Simulation summary

compound & symmetry & case & theory & remark & result & measured \\
\hline
bismuth manganite (BiMnO$_3$) & No. 160 & -1% biaxial strain in the (11-20) plane & GGA-PBE & - & lattice constant c 7.071 Å; density 8.086 g/cm³; avg. NN distance r$_{NN}$ 2.018 Å; shortest center-to-vertex distance in the O coordination polyhedron 1.953 Å; longest center-to-vertex distance in the O coordination polyhedron 2.251 Å; lattice strain Δd/d$_0$ of the (11-20) planes 0.727 % & unstrained BiMnO3 (perovskite): density 8.43 g/cm³ (from unit-cell volume) \\
CoNiCu & Fmm2 & - & PET-OMat-S (machine-learned potential) & without LO-TO splitting & highest-frequency Γ mode without LO–TO splitting 258 1/cm & - \\